Simulation summary

With DD-PBE0 on HSE06 geometries, we obtain for nitrogen-site sulfur paired with aluminum-site hafnium in aluminum nitride (AlN) (charge +1, spin 1/2, about Cs symmetry, nucleus: Al with 4 N at 1.86 to 1.90 Å, 3.23 Å from the atom with the most spin, mean of 2 alike) (remark: the isotropic part lacks core polarization) an isotropic hyperfine parameter a for ²⁷Al of 4.68 MHz and a ²⁷Al anisotropic hyperfine constant b (A∥ = a + 2b) of 0.84 MHz. Calculations on aluminum-site lanthanum paired with oxygen-site chlorine in corundum (alumina) (charge 0, spin 1/2, about C1 symmetry, nucleus: Al with 6 O at 1.85 to 2.11 Å, 2.95 Å from the atom with the most spin) with DFT-HSE06 (remark: this charge is never the stable one; the isotropic part lacks core polarization) yield an isotropic hyperfine parameter a for ²⁷Al of 543 MHz and a ²⁷Al anisotropic hyperfine constant b (A∥ = a + 2b) of 15.3 MHz.